DFT results

DFT (r2SCAN) predicts that Y2CoIr4Si3 (P-4m2, No. 115) has a distance between the nearest iridium and silicon atoms of 2.36 Å, a distance between the nearest cobalt and iridium atoms of 2.42 Å and a distance between the nearest yttrium and iridium atoms of 3.11 Å.
DFT (r2SCAN) gives PdGeTeO6 (P-31c, No. 163) a distance between the nearest germanium and oxygen atoms of 1.90 Å, a distance between the nearest tellurium and oxygen atoms of 1.93 Å and a distance between the nearest palladium and oxygen atoms of 2.25 Å.
DFT (r2SCAN) gives GdCu2ScO2Se2 (P4mm, No. 99) a distance between the nearest scandium and oxygen atoms of 2.10 Å, a distance between the nearest gadolinium and oxygen atoms of 2.27 Å and a distance between the nearest copper and selenium atoms of 2.47 Å.
DFT (r2SCAN) gives Mg3Pd2Ga (P4/mmm, No. 123) a distance between the nearest magnesium and palladium atoms of 2.71 Å and a distance between the nearest magnesium and gallium atoms of 2.88 Å.